[HISS + transition-state theory with r2SCAN prefactors] O-site vacancy in a low-density amorphous InGaZnO₄ model (4.75 g/cm³), structure 8, 168 atoms per cell (remark: a learned potential made the glass; not checked against measurements; the highest saddle's energy is only estimated; corrected for the glass's own relaxation; a lower path may be missing): log10 of the defect's diffusivity in cm²/s (at 100 °C, Fermi level at the conduction band minimum, with trapping at charge 0) = -38.1, log10 of the defect's diffusivity in cm²/s (at 200 °C, Fermi level at the conduction band minimum, with trapping at charge 0) = -30.5, log10 of the defect's diffusivity in cm²/s (at 300 °C, Fermi level at the conduction band minimum, with trapping at charge 0) = -25.5, log10 of the defect's diffusivity in cm²/s (at 400 °C, Fermi level at the conduction band minimum, with trapping at charge 0) = -22.0
[harmonic transition-state theory on RPBE//rev-vdW-DF2] surface reaction CH₂CHCH₂_ads → CH₂CCH₂_ads + H_ads on single-crystal Mo(111): log10 of the forward rate constant in s⁻¹ (200 °C) = 5.5, log10 of the forward rate constant in s⁻¹ (300 °C) = 6.7, log10 of the forward rate constant in s⁻¹ (400 °C) = 7.6, log10 of the backward rate constant in s⁻¹ (300 °C, per site at unit coverages) = 5.4
[r2SCAN+rVV10] otherwise hydrogen-terminated Si(110) surface, band of the wag of SiH2 bonded to Cl and Si (one mode per cell) at the reacting site after the step SiH2Cl2(g) → SiH2Cl* + Cl* (at two bonded surface atoms (bare Si and bare Si)), computational cell 1.3 nm² in area (remark: the product may have lower forms): harmonic wavenumber = 809 cm-1, harmonic wavenumber with D in place of H = 605 cm-1
[transition-state theory on rev-vdW-DF2//r2SCAN+rVV10] amorphous SiO₂ with 4.1 OH per 100 Å² of surface, H2 adsorbed on a full inhibitor layer of butylphosphonic acid (bound by BuPO3H2 + OH* → PC4H10O3* + H2O; 3.4 per nm²), 1.45 nm² of surface per supercell (remark: r2SCAN+rVV10 missed its lab check on layers' densities and losses; one patch of a glass that a learned potential made; the slab has a lower form): log10 of the rate constant of molecular desorption in s⁻¹ (450 °C) = 13.1
[r2SCAN+rVV10] NbCl₅ on the bare ruthenium (0001) surface, non-dissociative adsorption, θ = 0.99 nm⁻²: net Bader charge on the adsorbate = -0.81 e, work function change on adsorption = 0.43 eV
[RPBE//rev-vdW-DF2] the reaction MeCpH* → (MeCp)* + H* on Ir(111), MeCpH: 1-methylcyclopentadiene (remark: not checked against measurements): reaction energy (each species adsorbed separately) = -0.28 eV
[ωB97M-V//r2SCAN+rVV10] a-MoO₃ surface (4.1 OH nm⁻²) representing the native oxide of molybdenum, MoO2Cl2 adsorbed on a full inhibitor layer of butylphosphonic acid (bound by BuPO3H2 + OH* → PC4H10O3* + H2O; 3.4 per nm²), 1.46 nm² of surface per supercell (remark: not checked against measurements; one patch of a glass that a learned potential made): molecular adsorption energy (negative if bound) = -0.73 eV
[HSE] W_In + H near the interface of amorphous Al₂O₃ on amorphous In₃GaZn₂O₈, 6.5 Å from interface 1 on the amorphous In₃GaZn₂O₈ side (remark: one site in one model; not checked against measurements): binding energy (positive if bound) relative to a free H atom (charge +3 before and after) = 2.61 eV, binding energy (positive if bound) relative to a free H atom (Fermi level at the VBM of amorphous In3GaZn2O8) = 4.56 eV, binding energy (positive if bound) relative to a free H atom (Fermi level at mid-gap of amorphous In3GaZn2O8) = 3.43 eV, binding energy (positive if bound) relative to a free H atom (Fermi level at the CBM of amorphous In3GaZn2O8) = 2.61 eV
[LDA + Landauer transport] Mn at the Σ13 (431)[-111] symmetric tilt grain boundary in fcc Cu, substituting for Cu, 3.07 solute atoms per nm² (remark: the same calculation in r2SCAN missed its lab check on pure metals' clean boundaries; the functionals differ widely on the added resistance; what a magnetic solute adds depends strongly on the functional; may not be converged): specific resistance of one spin channel alone (spin up) = 0.336 fΩ m², specific resistance of one spin channel alone (spin down) = 0.621 fΩ m²
[r2SCAN+rVV10] MoF₆ adsorbed on the (0001) face of β-Si₃N₄ carrying 6.0 × 10¹⁴ cm⁻² NH₂ and 6.0 × 10¹⁴ cm⁻² NH, non-dissociative adsorption, θ = 0.67 nm⁻² (remark: the gap nearly closes, so it's sensitive to the cell and method; at best metastable, as a reacted form is lower in r2SCAN+rVV10): net Bader charge on the adsorbate = -0.37 e, vacuum level shift on adsorption = 1.15 eV
[HSE06 on r2SCAN geometries] amorphous mixed oxide of indium, gallium and zinc in the atomic proportions 4:2:3, In atom (bonded to 6 O at 2.06 to 2.32 Å), no defects, quench #3 (remark: such values missed their lab check, which had only other elements; a learned potential made the glass): quadrupole coupling C_Q of ¹¹⁵In = -313 MHz
[r²SCAN] single-layer In₂Se₃ (α-In₂Se₃ prototype), at -2% biaxial strain, in a form with sixfold metals and the middle anion centred (AbCaB), on the polar form's lattice (remark: not checked against measurements): energy relative to the polar form = 71.56 meV per 5-atom cell
[r2SCAN on PBEsol geometries] Al2Ti (Cmmm), randomly placed Al atoms on Ti sites, 6.2 per 100 lattice sites, or 19% of the Ti sites: density of states at the Fermi level = 0.46 states/(eV atom)
[r²SCAN] 4H-SiC (P63mc) doped with 3.8×10²⁰ cm⁻³ Al (0.781% of the Si sublattice), periodic array of neutral dopants, site beside 4 C (hexagonal), at the undoped r2SCAN lattice, site symmetry 3m (remark: not checked against measurements; another form is close in energy, and other methods may prefer it): change from spin-orbit coupling in the Fermi level's depth in the band (undoped host with as many holes in rigid bands) = 0.004 eV
[RPBE on rescaled r2SCAN geometries] tetragonal Ti₂CN (No. 141), H interstitial, P_H₂ = 1 bar, solid solution only, compounds not considered (remark: not checked against measurements): log10 of the solubility in H atoms per host atom (100 °C) = -27.3, log10 of the solubility in H atoms per host atom (400 °C) = -16.7, log10 of the solubility in H atoms per host atom (800 °C) = -11.8
[r2SCAN+rVV10 with PBEsol's Born charges and ε∞] rock-salt polymorph of MgO, (001)-oriented film under -1% biaxial strain, space group I4/mmm, pseudocubic axes with a ≤ b, single domain, 0 K, constant strain (remark: not checked against measurements; r2SCAN+rVV10 misses the rise in permittivity seen in real (Be,Mg)O films): permittivity between fields of ±1 MV/cm (normal to the film) = 10.3, polarization induced by 1 MV/cm (normal to the film) = 0.83 μC/cm², energy density stored at 1 MV/cm (normal to the film) = 0.41 J/cm³
[r2SCAN+rVV10] unsupported (100) nanosheet comprising 6 cationic layers of antipolar Pbca-ZrO₂, clean slab, indexed to a 10.1 × 5.3 × 5.1 Å bulk cell (remark: not checked against measurements; the k-mesh can miss a band edge): ionisation energy (mean of both faces) = 7.39 eV, electron affinity (mean of both faces) = 3.31 eV, computed band gap (counting any surface states) = 4.08 eV
[optB88-vdW//rev-vdW-DF2] surface reaction CH₃NH₂_ads → CH₂NH₂_ads + H_ads on Al₃Sc(111), Al/Sc termination (remark: the same calculation in rev-vdW-DF2 missed its lab check): activation barrier from the adsorbed reactant = 1.42 eV, energy of the transition state relative to the gas-phase reactant = 0.23 eV
[vdW-DF2] H₂O₂ on NH-covered TiN(111) (θ = 1 ML NH, next-layer N sites), coverage 1.08 per nm², reacted: split into O (on Ti) and OH2 (unbound), 1 O-O and 1 O-H bonds opened and 1 O-H bond formed (remark: not checked against measurements; an idealized termination; other products may be lower): reactive adsorption energy from the gas (negative if exothermic) = -4.67 eV
[r²SCAN] amorphous mixed oxide of indium, gallium and zinc in the atomic proportions 2:3:1, Ga atom (neighbours O at 1.83, 1.86 and 1.89 Å; H at 1.62 Å; nearest metal Ga at 2.81 Å; 1.62 Å from the defect) at an O vacancy holding one H (charge -1; as H on metal; the missing O was bonded to 2 In, 1 Ga and 1 Zn; nearest metals In at 1.5 Å, In at 1.8 Å, In at 2.6 Å, In at 2.8 Å and Ga at 3.4 Å) (remark: such values missed their lab check; a learned potential made the glass; metals trap two of the electrons, and in HSE06 such forms are almost never as stable as charge +1): quadrupole coupling C_Q of ⁷¹Ga = 15.2 MHz, field-gradient asymmetry η = 0.76
[LAK on r2SCAN geometries] amorphous GaZnO_x (Ga/Zn = 1/1), Ga atom (bonded to 4 O at 1.80 to 1.86 Å) (the lower in coupling of 2 such), no defects, quench #1 (remark: such values missed their lab check; a learned potential made the glass): quadrupole coupling C_Q of ⁷¹Ga = -18.0 MHz
[r2SCAN+rVV10] surface obtained by adsorbing 5.4 HF per nm² on bare a-Al₂O₃, periodic surface cell, 1.11 nm² in area (remark: a rebuilt layer, which a real surface needn't reach; one patch of a glass that a learned potential made; the slab may be too thin): number of broken back bonds in the cell = 5
[r2SCAN+rVV10] clean Si(001)-2×1, with one Ge atom just under the site, reaction GeH4(g) → GeH3* + H* (dissociative adsorption) at the two atoms of one dimer (bare Si and bare Si), 2.36 nm² cell (remark: this method missed its lab check on barriers): activation barrier (from the adsorbed state) = 0.32 eV, transition-state energy (relative to the separated reactants) = -0.15 eV, reverse barrier = 2.28 eV
[optB88-vdW//rev-vdW-DF2] reaction Al(N(CH3)2)(EtCp)* → Al(N(CH3)2)* + (EtCp)* on Al/Co-terminated CoAl(110) (remark: the same calculation in rev-vdW-DF2 missed its lab check; the program warned about an electronic state): activation barrier from the adsorbed reactant = 0.32 eV